formula; case; theory; remark; out-of-plane polar shift between the cation and anion sublattices at cation layer 2 [Å]; out-of-plane polar shift between the cation and anion sublattices at cation layer 3 [Å]; out-of-plane polar shift between the cation and anion sublattices at cation layer 4 [Å]; out-of-plane polar shift between the cation and anion sublattices at cation layer 5 [Å]; out-of-plane polar shift between the cation and anion sublattices at cation layer 6 [Å]; out-of-plane polar shift between the cation and anion sublattices at cation layer 7 [Å]
ferroelectric o-phase (Pca21) Hf0.5Zr0.5O2 (001) layer between two grounded Hf (0001) contacts; 8 cation planes thick, ordered alloy, hcp Hf strained to fit the film, abrupt single-domain model, polarization counted from cubic fluorite, polarized from bottom to top, with one O moved from the film's outermost layer into the electrode at the top interface, one per 79 Å², neutral cell, planes counted from the interface that the polarization points away from; r2SCAN+rVV10; "not checked against measurements; the electrode is strained by up to 5.1%"; 0.29; 0.30; 0.30; 0.31; 0.31; 0.31